Simulation summary

compound, space group, functional, 450 nm reflectance [%], 550 nm reflectance [%], 633 nm reflectance [%], 650 nm reflectance [%]
iron cobalt platinum nitride Fe2CoPtN, No. 123, DFT-r2SCAN, 51, 49, 55, 55
Rh2TaAl, I4/mmm, DFT-r2SCAN, 51, 50, 49, 49
Ti-Ir-Al compound Ti6Ir7Al16, No. 225, DFT-r2SCAN, 48, 61, 59, 59
MgMnRhCu, I-4m2, DFT-r2SCAN, 58, 57, 62, 62
yttrium rhodium silicide YRhSi, No. 129, DFT-r2SCAN, 45, 49, 50, 50
La2ZnSn, Fm-3m, DFT-r2SCAN, 57, 55, 52, 51
silver tin telluride AgSn3Te4, No. 139, r²SCAN+rVV10, 64, 66, 65, 64
SrBiAs, Cmcm, r²SCAN+rVV10, 43, 61, 65, 66
Zn-Ga-Bi compound ZnGaBi, No. 216, DFT-r2SCAN, 79, 80, 79, 79
ScMgCo4B4, P4/mmm, DFT-r2SCAN, 48, 52, 53, 53
Y-Rh-Zn compound Y3Rh4Zn4, No. 71, DFT-r2SCAN, 62, 64, 63, 63
Sr-Ca-Y-Pd compound SrCa2YPd, No. 123, DFT-r2SCAN, 58, 65, 65, 63
Ca-La-Pt compound CaLaPt2, No. 225, DFT-r2SCAN, 43, 53, 53, 53
vanadium tungsten silicide VW4Si10, No. 139, DFT-r2SCAN, 49, 46, 44, 44
Cu-Ga compound Cu11Ga, No. 65, DFT-r2SCAN, 58, 67, 79, 83
AuMo6Se6, C2/m, r²SCAN+rVV10, 45, 43, 42, 41
ZrTeS, No. 186, r²SCAN+rVV10, 26, 36, 50, 52
La-Zn-Ga compound LaZn2Ga2, No. 139, DFT-r2SCAN, 54, 56, 54, 54
PtHg2, P4/mmm, DFT-r2SCAN, 42, 49, 55, 57
Mg-Hf compound MgHf, No. 164, DFT-r2SCAN, 58, 64, 63, 62
Mg-Pt-In compound Mg2Pt3In, No. 164, DFT-r2SCAN, 55, 54, 64, 65
Pt-Zn-Sn compound Pt15ZnSn4, No. 123, DFT-r2SCAN, 60, 64, 62, 61
V-W-Ru compound V2WRu, No. 123, DFT-r2SCAN, 60, 62, 65, 65
La-Rh-Ir compound La2Rh3Ir, No. 166, DFT-r2SCAN, 52, 60, 67, 68
Dy-Ni-Au compound DyNi4Au, No. 216, DFT-r2SCAN, 57, 65, 66, 65
Mg2PdGa2, C2/m, DFT-r2SCAN, 58, 63, 69, 70
Ta-Nb-Ru compound Ta4NbRu, No. 123, DFT-r2SCAN, 53, 58, 62, 62
Ta-Pt compound TaPt8, No. 139, DFT-r2SCAN, 62, 58, 63, 64
Ta2V3Ru, R-3m, DFT-r2SCAN, 61, 63, 64, 63
manganese iron boride MnFeB2, No. 31, DFT-r2SCAN, 48, 54, 57, 58
Sr-Pd-Ga compound Sr2Pd5Ga4, No. 69, DFT-r2SCAN, 50, 59, 64, 64
Ca-Y-Rh-Pt compound CaYRhPt, No. 216, DFT-r2SCAN, 47, 53, 61, 64